First-principles data

## VHfS3Se (P3m1)
HSE06 results
magnetization M: 0.2 μ_B/atom